the reaction cyclo[C(C(C)(CH3))CHCC(CH2)CHCH]* + O* → cyclo[C(C(C)(CH3))CCC(CH2)CHCH]* + OH* on Ru(0001) by harmonic transition-state theory on RPBE//rev-vdW-DF2 (remark: the barrier may be too low, as DFT didn't follow the whole path) → log10 of the forward rate constant in s⁻¹ (200 °C, per site at unit coverages) -5.4, log10 of the forward rate constant in s⁻¹ (300 °C, per site at unit coverages) -2.1, log10 of the forward rate constant in s⁻¹ (400 °C, per site at unit coverages) 0.3, log10 of the backward rate constant in s⁻¹ (300 °C, per site at unit coverages) 2.4
gas-phase reaction Ti(OMe)3(OtBu) → Ti(OMe)2(OtBu) + OMe by PBE0-D3(BJ) → Ti-O distance to the leaving ligand in the reactant 1.795 Å, total Wiberg-Mayer bond order to the leaving ligand 0.95, relaxed force constant of the bond that breaks 335 N/m, Bader charge on the leaving ligand in the reactant -0.59 e, electronic dissociation energy to unrelaxed fragments 446 kJ/mol
monoclinic HfZrO₄ (HZO) [No. 7], Mg substitutional on Hf, total magnetic moment 0 μB for q = 0 and 1 μB for q = -1 by HISS (remark: the same atoms are lower as another defect; one charge is never the lowest (negative U); one vibration describes it poorly; such values missed their lab check) → effective phonon energy (charge 0, along the 0/-1 configuration coordinate) 86 meV, effective phonon energy (charge -1, along the 0/-1 configuration coordinate) 38 meV
cubic CaPb₃ [No. 221], r²SCAN geometry by r²SCAN (remark: the lattice has imaginary phonons at 295 K in one or more functionals) → mean Fermi velocity 9.80 ×10⁵ m/s
bare α-Al2O3(1-102), recoil ejection of O from the surface, kick along the outward normal to the O atom, which has 3 O-Al bonds to the surface and is outermost, 1.22 nm² cell at 0 K by r²SCAN → mean length of its O-Al bonds to the surface (before the kick) 1.84 Å, Bader charge of the kicked O (before the kick) -1.64 e, mean Bader charge of the Al bonded to it (before the kick) 2.49 e
dissociative ionization of gaseous TaS₂ into TaS + S⁺ + 2 e⁻ by electron impact by B2GP-PLYP-D3(BJ)//ωB97X-D3(BJ) (remark: not checked against measurements; a ground state's spin is unsure) → thermochemical threshold energy at 0 K 15.66 eV
beta-silicon nitride, Pt substitutional on Si, total magnetic moment 1 μB for q = -3 and 0 μB for q = -4 by DD-r2SCAN (remark: an unsure charge correction; such barriers missed their lab check, and real ones can be far lower) → classical capture barrier from the configuration-coordinate curves (electron capture at charge -3) 0.26 eV, Marcus capture barrier (electron capture at charge -3) 0.13 eV
cubic Cu (copper) [No. 225], substitutional V on the Cu site at the (111) extrinsic stacking fault by r²SCAN (remark: this method missed its lab check) → change in the fault energy per 1% of sites (estimated for a dilute random solution) 1.3 mJ/m²
ferroelectric LiTaO3 [R3c], interstitial Mo by HSE06 (remark: a lower state may be missing; less sure for a partly filled d or f shell; an unsure finite-size correction; the host's gap is unsure; the guest may have taken a host atom's site; this method missed its lab check) → transition level above valence band (+6/+5) 2.23 eV, transition level below conduction band (+6/+5) 3.26 eV
gas-phase reaction NbCl4(OEt) → NbCl4 + OEt by r2SCAN-D4//PBE0-D3(BJ) (remark: not checked against measurements) → bond dissociation enthalpy at 298 K 322.0 kJ/mol
α-quartz SiO2(0001) with 9.7 geminal silanols per nm², Zr atom (bonded to 4 Cl, and to 2 O of the surface) of intact adsorbed ZrCl4, coverage 0.70 per nm² by HSE06 ΔSCF on r2SCAN+rVV10 geometries (remark: not checked against measurements; less sure for a transition metal in a compound) → core-level Zr 3d5/2 binding-energy shift (relative to Zr bonded to 4 Cl in gaseous ZrCl4) -1.25 eV
bare Cu(111) vs. a-TiO₂ (4.1 OH/nm²), initial uptake of HfCl4 after the inhibitor acetylacetone (enol) (100 Pa; a full layer wherever it stays), precursor gas at 10 Pa by transition-state theory on optB88-vdW//r2SCAN+rVV10 (no better than guessing on published processes) (remark: r2SCAN+rVV10 missed its lab check on sticking probabilities; first steps on ideal surfaces, not a film's selectivity; one patch of a glass that a learned potential made; the limits are for a further step that takes 1 s or no time; this approach missed its lab check on selectivity; uptake on Cu(111) may be too high) → lower limit of log10 of the uptake rate on Cu(111) over that on TiO2 (150 °C) -8.1, upper limit of log10 of the uptake rate on Cu(111) over that on TiO2 (150 °C) 0.0